Calculated properties

With r2SCAN + spin-orbit coupling, we obtain for holes in the valence band of Rb3CoC6N6 (P2_1/c) (remark: The holes are so heavy that they may hop rather than move in bands, which the calculation assumes) an absolute Seebeck coefficient S(T = 900 K) at doping level N = 1e+18 cm⁻³ of 843 μV/K, an absolute Seebeck coefficient S(T = 900 K) at doping level N = 1e+19 cm⁻³ of 645 μV/K, an absolute Seebeck coefficient S(T = 900 K) at doping level N = 1e+20 cm⁻³ of 446 μV/K and an absolute Seebeck coefficient S(T = 900 K) at doping level N = 1e+21 cm⁻³ of 247 μV/K.
With r²SCAN, we obtain for NaNdS2 (R-3m) a one-dimensional rms displacement of Na atoms at 298 K of 0.140 Å, a one-dimensional rms displacement of Nd atoms at 298 K of 0.090 Å and a one-dimensional rms displacement of S atoms at 298 K of 0.095 Å.